{"compound": "free-standing (110) slab of polar orthorhombic (Pca21) ZrO2 with 8 cation layers", "system": "polar c axis, coverage of 1 H2O per 37 Å² on each face", "method": "r2SCAN+rVV10", "remark": "not checked against measurements", "mean Bader charge of the cations in cation layer 1, counted inward from the surface and averaged over the two faces [e]": 2.66, "mean Bader charge of the cations in cation layer 2, counted inward from the surface and averaged over the two faces [e]": 2.68, "mean Bader charge of the cations in cation layer 3, counted inward from the surface and averaged over the two faces [e]": 2.68, "mean Bader charge of the cations in cation layer 4, counted inward from the surface and averaged over the two faces [e]": 2.68}
{"compound": "Nb", "space_group": "Im-3m", "system": "single vacancy", "method": "r2SCAN + defect scattering theory", "dρ_0/dc (c → 0) [μΩ cm per at.%]": 5.29}
{"compound": "free-standing (011) slab of polar orthorhombic (Pca21) HfO2 with 8 cation layers", "system": "polar axis c, with 1 × (O²⁻ added on the positive face and O²⁻ taken off on the negative face) per 37 Å² cell", "method": "one-shot HSE06 on r2SCAN+rVV10 orbitals and geometries", "remark": "not checked against measurements; includes the effect of the field from its faces' net charge; it may have no barrier to the lower form; only metastable", "surface excess energy per unit area relative to the parent crystal, averaged over both sides [J m-2]": 1.768, "E − E(bulk monoclinic P21/c) [meV per cation]": 584.2}
{"compound": "GaInZnO4", "space_group": "R3m", "system": "Ca substitutional on In, ordered cell, q = -1, no phonon-electron scattering, n_def = 1e20 cm⁻³, isotropic average", "method": "HSE06 (partly with r2SCAN force constants) + T-matrix and Boltzmann transport", "remark": "the same calculation in r2SCAN missed its lab check on dopants that give free carriers; the defect's scattering is probably a little low; the real, disordered material conducts heat much less well; probably a little high, from the phonon mesh", "reduction in lattice thermal conductivity at room temperature [%]": 7.0, "additional thermal resistivity at room temperature [m K/kW]": 3.0}
{"compound": "the gas-phase reaction Ta(NEt)(OEt)3 → Ta(NEt)(OEt)2 + OEt", "method": "r2SCAN-D4//PBE0-D3(BJ)", "remark": "not checked against measurements", "bond dissociation energy at 298 K (as an enthalpy) [kJ/mol]": 452.2}
{"compound": "clean Ge(001)-(2×1)", "system": "reaction AsH3(g) → AsH2* + H* (dissociative adsorption; AsH2 goes to the Ga atom and H to the Ge atom) at the two atoms of one dimer (bare Ge and bare Ga), 2.56 nm² supercell", "method": "r2SCAN+rVV10", "d(As–Ga) at the TS (bond formed) [Å]": 4.14, "d(H–Ge) at the TS (bond formed) [Å]": 1.59, "transition-state interatomic distance of the As–H bond broken in the reaction [Å]": 2.21, "lower bound on ν‡ (imaginary mode, absolute value) [1/cm]": 48}
{"compound": "a-InGaZnO (In:Ga:Zn = 1:1:4) with one O atom replaced by N", "system": "charge 0, with N bonded to Ga at 1.88 Å, Zn at 1.94 Å, In at 2.16 Å", "method": "r2SCAN meta-GGA", "remark": "a learned potential made the glass", "QTAIM charge of that N atom [e]": -1.16}
{"compound": "isolated system of one neutral rubidium atom and one neutral molybdenum atom", "system": "lowest electronic state found, relative to the separated-atom limit", "method": "scalar-relativistic Hartree-Fock", "remark": "not checked against measurements", "pair potential V(r) at r = 2.4 Å [eV]": 2.355, "pair potential V(r) at r = 2.6 Å [eV]": 1.471, "pair potential V(r) at r = 2.8 Å [eV]": 0.909, "pair potential V(r) at r = 3 Å [eV]": 0.541}
{"compound": "bare Ru(0001) slab", "system": "C atom (in C6H6N; bonded to H and 2 C, and to Ru of the surface; C-C 1.43 to 1.44 Å, C-surface Ru 2.17 Å; one of 3 alike) of the adsorbed product of the step aniline → NHPh* + H* (aniline dissociates at a bond to H), 0.99 nm⁻² coverage", "method": "RPBE ΔSCF on r2SCAN+rVV10 geometries", "remark": "its lab check passed, but had no case like this; the product may have lower forms", "C 1s core-level binding energy (CLBE, Fermi-level reference, aligned to one measured peak) [eV]": 284.20}
{"compound": "B-Ta2O5", "system": "Al substitutional on Ta", "method": "r2SCAN meta-GGA", "dNN(Al–O) at q = 0 [Å]": 1.79, "Al off-site displacement, q = 0 [Å]": 0.18, "dNN(Al–O) at q = -1 [Å]": 1.86, "Al off-site displacement, q = -1 [Å]": 0.19}
{"compound": "gas-phase reaction e + AlOF → AlF + O⁺ + 2e", "method": "CCSD(T)//ωB97X-D3(BJ)", "remark": "not checked against measurements", "reaction threshold energy from thermochemistry at 0 K [eV]": 17.65}
{"compound": "the gas-phase dissociative ionization e⁻ + VO2 → VO + O⁺ + 2 e⁻", "method": "ωB97M-V//ωB97X-D3(BJ)", "remark": "not checked against measurements", "reaction threshold energy from thermochemistry at 0 K [eV]": 19.14}
{"compound": "CoCp2 adsorbed on bare Co(0001)", "system": "coverage 1.19 per nm², reacted: split into CoC10H8 (on Co) and 2 × H (on Co), 2 C-H bonds opened", "method": "r2SCAN+rVV10", "remark": "this method missed its lab check; other products may be lower", "reactive adsorption energy E_ads vs. gas-phase adsorbate (more negative = stronger binding) [eV]": -2.36}
{"compound": "NH on NH-precovered Rh(111) (precoverage 7.9 nm⁻²)", "system": "supercell area of 1.01 nm²", "method": "rev-vdW-DF2", "remark": "this method missed its lab check on clean surfaces", "E_f (vs. NH3(g), H2(g)) [eV]": 1.19, "E_ads − E_ads(clean surface), positive if weaker [eV]": 1.44}
{"compound": "ZrSiO4", "space_group": "I4_1/amd", "system": "Al substitutional on Si", "method": "r2SCAN with HSE06 band edges + a polaron self-interaction correction", "remark": "this method missed its lab check on levels", "ZPL energy for electron capture by the 0 charge state [eV]": 5.42, "relaxation energy E_rel (electron capture, initial charge 0) [eV]": 1.14, "mean energy of the phonons coupled to electron capture by a center of charge 0 [meV]": 63, "lower limit of the Huang-Rhys parameter for electron capture at q = 0": 18.1, "classical NMP barrier (e⁻ capture, initial charge state 0) [eV]": 4.04, "emission FWHM at room temperature for electron capture in charge state 0 [eV]": 0.69}
{"compound": "gaseous CrBr4⁻", "system": "quartet, anion of: chromium tetrabromide", "method": "ωB97X-D3(BJ)", "Cr partial atomic charge (Hirshfeld) [e]": 0.35, "least positive Hirshfeld partial charge among the bromine atoms [e]": -0.36, "most positive Br net atomic charge by Hirshfeld partitioning [e]": -0.32, "spin population (Hirshfeld) of the chromium atom": 2.84, "minimum Br atomic spin population (Hirshfeld)": 0.02, "most positive spin population of an individual bromine atom from Hirshfeld analysis": 0.06}
{"compound": "MoSi2", "space_group": "I4/mmm", "system": "Al substitutional on Mo, rich limits from the elemental reference phases or the onset of spontaneous vacancy formation, neglecting secondary compound phases", "method": "PBEsol on r2SCAN geometries", "remark": "not checked against measurements; may not be converged with the cell's size", "Al impurity formation energy in the Mo-rich limit, referenced to bulk Al [eV]": 3.54, "Al impurity formation energy in the Si-rich limit, referenced to bulk Al [eV]": 1.74}
{"compound": "gaseous c-Si6H12⁻", "system": "doublet, anion of: cyclohexasilane", "method": "ωB97X-D3(BJ)", "minimum Si-H bond length [Å]": 1.495, "maximum Si–H bond length [Å]": 1.528, "minimum Si-Si bond length [Å]": 2.327, "largest bonded Si–Si distance [Å]": 2.411}
{"compound": "SiHCl_ads on molybdenum (321)", "method": "RPBE//rev-vdW-DF2", "remark": "the same calculation in rev-vdW-DF2 missed its lab check", "formation energy relative to SiH4(g), HCl(g) and H2(g) [eV]": -2.45}
{"compound": "V_O defect in amorphous Ga-Zn oxide, Ga/Zn = 1/1", "system": "sample #3, 162 atoms", "method": "DD-PBE0", "remark": "a learned potential made the glass; not checked against measurements", "migration energy for long-range transport measured from the global-minimum site, charge state +2 [eV]": 1.68}
{"compound": "SnF4 adsorbed on hydroxylated α-Al2O3(0001), with 15.3 bridging OH per nm²", "system": "coverage 0.73 per nm², reacted: split into SnOHF3 (with OH from the surface, on O) and F (on Al), 1 Sn-F bond opened", "method": "r2SCAN+rVV10", "remark": "not checked against measurements; other products may be lower", "reactive adsorption energy E_ads vs. gas-phase adsorbate (more negative = stronger binding) [eV]": -2.53}
{"compound": "amorphous SiO2 with 4.1 OH per nm²", "system": "O atom (bonded to C and Ti; one of 3 alike) of intact adsorbed Ti(OMe)4, coverage 0.69 per nm²", "method": "PBEsol ΔSCF on r2SCAN+rVV10 geometries", "remark": "not checked against measurements; one small patch, and a learned potential made the glass; the surface is metastable, as it has a lower form", "core-level O 1s binding-energy shift (relative to O bonded to C and Ti in gaseous Ti(OMe)4) [eV]": 0.23}
{"compound": "isolated system of one neutral antimony atom and one neutral tantalum atom", "system": "lowest electronic state identified", "method": "scalar-relativistic r2SCAN", "highest occupied molecular orbital energy at a separation of 0.4 Å [eV]": -4.71, "highest occupied molecular orbital energy at a separation of 0.45 Å [eV]": -4.56, "highest occupied molecular orbital energy at a separation of 0.5 Å [eV]": -4.61, "highest occupied molecular orbital energy at a separation of 0.6 Å [eV]": -5.69, "highest occupied molecular orbital energy at a separation of 0.7 Å [eV]": -5.42, "highest occupied molecular orbital energy at a separation of 0.8 Å [eV]": -5.33}
{"compound": "oxygen vacancy with incorporated nitrogen near the interface between amorphous Al2O3 and the amorphous InGaZnO4 beneath it", "system": "1.6 Å deep in a-InGaZnO4, measured from interface 2", "method": "HSE06 hybrid DFT", "remark": "one site in one model; this method missed its lab check", "one third of the trace of the 14N hyperfine tensor A, atom with the most spin, charge state +3 [MHz]": 21.4}